Calculated properties

ordered Mg0.5Zn0.5S [I41/amd, tetragonal] by B3PW91 → computed direct band gap 2.720 eV
layered perovskite Sr2Nb2O7 [Cmc21, orthorhombic] by HISS → computed direct band gap 5.028 eV; vs measured: band gap = 3.9 eV (layered perovskite)
CdSnS2 [C2/m, monoclinic], in the PbSnS2 lattice by HSEsol → computed direct band gap 1.264 eV
Cs2PdF6 [P-3m1, trigonal], external pressure of 5 GPa by HSE06 → computed direct band gap 4.415 eV